DD-PBE0 on HSE06 geometries predicts that yttrium at an interstitial site in diamond cubic elemental silicon (charge 0, spin 3/2, about Td symmetry, nucleus: Si with 4 Si at 2.33 to 2.50 Å and 1 Y at 2.84 Å, 2.84 Å from the atom with the most spin, mean of 6 alike) (remark: the ground state is unsure; probably depends on the cell's size) has a spin density integrated over the atom's Voronoi cell of 0.125 electrons.

DD-PBE0 on HSE06 geometries gives the indium–vacancy complex (In$_{Hf}$–V$_{O}$) in m-hafnium dioxide (charge +2, spin 1/2, on the O site with 3 Hf at a mean 2.08 Å, about C1 symmetry, nucleus: In with 6 O at 2.09 to 2.22 Å, part of the defect, 2.2 Å from the atom with the most spin) a spin density integrated over the atom's Voronoi cell of -0.004 electrons.

HSE06 gives substitutional scandium on the silicon site in α-quartz silicon(IV) oxide (charge 0, spin 1/2, about C1 symmetry, nucleus: Si with 4 O at 1.59 to 1.67 Å, 1.67 Å from the atom with the most spin) (remark: HSE06, which gave the structure, may spread the hole too far) a spin density integrated over the atom's Voronoi cell of -0.010 electrons, a PAW-sphere s spin population of the atom of -0.004 electrons, a N$_p$↑ − N$_p$↓ in the atom's PAW sphere of -0.010 electrons and a d-orbital spin population in the atom's PAW sphere of -0.001 electrons.

PBEsol on HSE06 geometries gives the vacancy–hydrogen complex (V$_{O}$–H$_{i}$) in hafnium(IV) silicate (I4$_1$/amd) (charge -2, spin 1/2, about C1 symmetry, nucleus: Si with 3 O at 1.70 to 1.72 Å, 2.7 Å from the atom with the most spin) a spin density integrated over the atom's Voronoi cell of 0.093 electrons.